formula, system, theory, remark, quadrupole coupling C_Q of ¹⁷O [MHz], field-gradient asymmetry η
amorphous InGaZnO4, "O atom (bonded to 1 In, 1 Ga and 1 Zn; 2.93 Å from the defect) at an O vacancy (charge 0; the missing O was bonded to 1 In, 2 Ga and 1 Zn; nearest metals In at 1.6 Å, Zn at 2.0 Å, Ga at 2.3 Å, Ga at 2.5 Å and Ga at 2.8 Å)", DFT-r2SCAN, such values missed their lab check; a learned potential made the glass, 4.69, 0.17
amorphous In-Ga-Zn-O (In:Ga:Zn = 2:2:1), "O atom (bonded to 2 Ga and 1 Zn at 1.83 to 1.93 Å), defect-free quenched configuration #2", DFT-r2SCAN, such values missed their lab check; a learned potential made the glass, 5.25, 0.31